Simulation summary

compound  space group  system  theory  remark  result
Ba<sub>3</sub>Ag(PF<sub>6</sub>)<sub>8</sub>  Amm2, No. 38  -  HSE06+D3  -  calculated direct band gap 2.74 eV; density 3.24 g cm⁻³; ΔE vs. competing phases 18 meV atom⁻¹
CsZr4N5  R-3m  (0001) surface  r²SCAN+rVV10  -  work function Φ 2.27 eV
La<sub>3</sub>ThTi<sub>2</sub>V<sub>2</sub>O<sub>12</sub>  P1, No. 1  -  r2SCAN  -  density 6.94 g cm⁻³; ΔE vs. competing phases 48 meV atom⁻¹; cohesive energy 6.95 eV per atom
Rb4AsBr3(011)  P2_1  -  r²SCAN+rVV10  -  specific surface energy 0.19 J/m^2
Hf<sub>8</sub>Ti<sub>8</sub>C<sub>7</sub>N<sub>8</sub>  R-3m, No. 166  -  PBEsol  -  E<sub>f</sub> -1.44 eV per atom
Ga<sub>3</sub>Al<sub>4</sub>SbAs<sub>6</sub>  C2, No. 5  -  HSE06  -  net magnetization 0.00 μB/atom
K2VSbSe2S3  Pm  -  r²SCAN+rVV10  -  density 3.23 g cm⁻³; ΔE vs. competing phases 30 meV atom⁻¹; cohesive energy 3.68 eV per atom
Mg<sub>7</sub>Be<sub>16</sub>N<sub>15</sub>  P-1, No. 2  -  SCAN  -  net magnetization 0.00 μB/atom
Sc<sub>2</sub>SnS<sub>4</sub>  Pnma, No. 62  (100)-oriented surface  r2SCAN  -  VBM depth below vacuum 5.59 eV
CsNO3  Pnma  (101) surface  r²SCAN+rVV10  -  VBM depth below vacuum 5.37 eV
ZnAlP3  Pnn2  -  r2SCAN  -  G 45 GPa; modulus of elasticity in tension 113 GPa
Ac<sub>8</sub>Rh<sub>3</sub>Pd<sub>21</sub>  P4/mmm, No. 123  -  r2SCAN  the magnetic order is undecided  net magnetization 0.05 μB/atom
Te<sub>24</sub>O<sub>49</sub>  P1, No. 1  -  derived from HSE06, and from the study of self-trapping (r²SCAN+rVV10, with the carrier's self-interaction removed), with any spin-orbit correction  -  calculated bandgap with any SOC correction, minus the depth of the hole polaron level 1.51 eV
TaCoZn<sub>2</sub>  F-43m, No. 216  -  r2SCAN  -  net magnetization 0.00 μB/atom
Zr<sub>2</sub>MoBN<sub>2</sub>  Cmcm, No. 63  (010)-oriented surface, slab: large  RPBE  -  hydrogen adsorption energy calculated with the RPBE functional -0.41 eV
Mg3Ta4O12F2  P3  -  HSE06  -  calculated VBM–CBM gap 5.13 eV